Computed values

* In3GaTe2Se2 [F222], +2% uniaxial strain along [001]: rev-vdW-DF2 (remark: doubtful: the gap is so narrow that the bands may be crossed or inverted) calculated band gap 0.0 eV
* yttrium scandium gallium oxide (YScGa$_{2}$O$_{6}$) [P$\bar{3}$m1, #164], +3% biaxial strain in (10$\bar{1}$0), no Poisson relaxation: r2SCAN average nearest-neighbor distance 2.023 Å, minimum first-shell distance around Ga 1.962 Å, maximum first-shell Ga–neighbour separation r$_{max}$ 2.001 Å